PdTe$_2$ (palladium telluride) (space group C2/m, No. 12) | r²SCAN+rVV10 | orbital-resolved DOS at E$_F$ for Pd 4d (eV⁻¹ per Pd atom) 0.35 | orbital-resolved DOS at E$_F$ for Te 5s (eV⁻¹ per Te atom) 0.036 | orbital-resolved DOS at E$_F$ for Te 5p (eV⁻¹ per Te atom) 0.47
HfZrNi$_2$Cu$_2$Al$_2$ (space group P$\bar{4}$m2, No. 115) | DFT (r2SCAN) | orbital-resolved DOS at E$_F$ for Hf 5d (eV⁻¹ per Hf atom) 0.56 | orbital-resolved DOS at E$_F$ for Zr 4d (eV⁻¹ per Zr atom) 0.65 | orbital-resolved DOS at E$_F$ for Ni 3d (eV⁻¹ per Ni atom) 0.42 | orbital-resolved DOS at E$_F$ for Cu 3d (eV⁻¹ per Cu atom) 0.14 | orbital-resolved DOS at E$_F$ for Al 3p (eV⁻¹ per Al atom) 0.25
Sr3Rh2O7 (space group Ccce) | DFT (r2SCAN) | orbital-resolved DOS at E$_F$ for Sr 4d (eV⁻¹ per Sr atom) 0.047 | orbital-resolved DOS at E$_F$ for Rh 4d (eV⁻¹ per Rh atom) 1.20 | orbital-resolved DOS at E$_F$ for O 2p (eV⁻¹ per O atom) 0.26
intermetallic CaPt$_2$Al$_9$ (space group I4$_1$/amd, No. 141) | DFT (r2SCAN) | orbital-resolved DOS at E$_F$ for Ca 3d (eV⁻¹ per Ca atom) 0.27 | orbital-resolved DOS at E$_F$ for Pt 5d (eV⁻¹ per Pt atom) 0.15 | orbital-resolved DOS at E$_F$ for Al 3p (eV⁻¹ per Al atom) 0.20
Ca$_2$N$_2$Br (space group C2/c, No. 15) | DFT (r2SCAN) | orbital-resolved DOS at E$_F$ for Ca 3d (eV⁻¹ per Ca atom) 0.16 | orbital-resolved DOS at E$_F$ for N 2p (eV⁻¹ per N atom) 0.47 | orbital-resolved DOS at E$_F$ for Br 4p (eV⁻¹ per Br atom) 0.014
La5Sn2Te2 (space group Cmce) | r²SCAN+rVV10 | orbital-resolved DOS at E$_F$ for La 5d (eV⁻¹ per La atom) 1.07 | orbital-resolved DOS at E$_F$ for La 4f (eV⁻¹ per La atom) 0.087 | orbital-resolved DOS at E$_F$ for Sn 5s (eV⁻¹ per Sn atom) 0.010 | orbital-resolved DOS at E$_F$ for Sn 5p (eV⁻¹ per Sn atom) 0.16 | orbital-resolved DOS at E$_F$ for Te 5s (eV⁻¹ per Te atom) 0.010 | orbital-resolved DOS at E$_F$ for Te 5p (eV⁻¹ per Te atom) 0.062
MgIrPdGa (space group Pmmm) | DFT (r2SCAN) | orbital-resolved DOS at E$_F$ for Ir 5d (eV⁻¹ per Ir atom) 0.38 | orbital-resolved DOS at E$_F$ for Pd 4d (eV⁻¹ per Pd atom) 0.21 | orbital-resolved DOS at E$_F$ for Ga 4s (eV⁻¹ per Ga atom) 0.021 | orbital-resolved DOS at E$_F$ for Ga 4p (eV⁻¹ per Ga atom) 0.26
Zr4MnGa3 (space group Pmm2) | DFT (r2SCAN) | orbital-resolved DOS at E$_F$ for Zr 4d (eV⁻¹ per Zr atom) 0.85 | orbital-resolved DOS at E$_F$ for Mn 3d (eV⁻¹ per Mn atom) 0.37 | orbital-resolved DOS at E$_F$ for Ga 4s (eV⁻¹ per Ga atom) 0.008 | orbital-resolved DOS at E$_F$ for Ga 4p (eV⁻¹ per Ga atom) 0.20